{"compound": "monoclinic HfO2", "system": "Ir-for-Hf substitution, charge 0, spin 1/2, about C1 symmetry, nucleus: O with 1 Ir at 1.94 Å and 2 Hf at 2.06 to 2.16 Å, 1.94 Å from the atom with the most spin", "method": "HSE06", "isotropic part of the ¹⁷O hyperfine tensor [MHz]": -7.17, "axial component of the ¹⁷O hyperfine tensor, (A∥ − A_iso)/2 [MHz]": -13.7, "¹⁷O NQCC [MHz]": -5.62, "η": 0.62, "atomic spin population (Voronoi partitioning) [electrons]": 0.076, "Ns↑ − Ns↓ in the atom's PAW sphere [electrons]": 0.001}
{"compound": "α-cristobalite SiO2(101) with 4.9 single silanols per nm²", "system": "band of the O-H stretch of weakly hydrogen-bonded OH bonded to Si (the lower in wavenumber of 2 such; one mode per cell) at the reacting site before the step O-H* + Ru(EtCp)(dmpd) → O-Ru(dmpd)* + EtCpH (dmpd = 2,4-dimethylpentadienyl), 1.6 nm² cell", "method": "PBEsol", "remark": "such values missed their lab check in r2SCAN+rVV10", "harmonic vibrational frequency [cm-1]": 3493}